Compound & Space group & System & Theory & Remark & Result \\
\hline
Pd1 Sn2 Sr1 Zn1 & - & (100) thin film, about 9 Å thick (on the ordered crystal's own axes), with Ni for the outermost Pd & DFT-PBEsol & - & average nearest-neighbour interatomic distance 2.729 angstrom; separation of the outermost nuclei along the surface normal 7.086 angstrom; distance from a substituted site to the nearest host atom in the film 2.458 angstrom \\
Li10CuAgO8 & C2/m & - & G0W0+BSE & - & median of the optical transition energies 7.375 eV \\
CdZnPb2As4 & I-4 & - & PET-MAD-S 1.6 (machine-learned potential) & - & Voigt–Reuss–Hill shear modulus 23.34 GPa; isotropic Young's modulus in the Voigt–Reuss–Hill (VRH) scheme 60.98 GPa; second-order elastic constant C$_{11}$ 71.81 GPa; second-order elastic constant C$_{12}$ 42.02 GPa; second-order elastic constant C$_{13}$ 42.78 GPa; second-order elastic constant C$_{33}$ 73.09 GPa \\
Pd4 Si2 Sr1 & P4$_{2}$/mnm, No. 136 & neutral Sr interstitial, 28-atom cell & DFT-PBEsol & doubtful: the cell, or its vacuum, may be too small for this result & average DOS within approximately ±0.4 eV of the Fermi level 0.390 states/eV per atom \\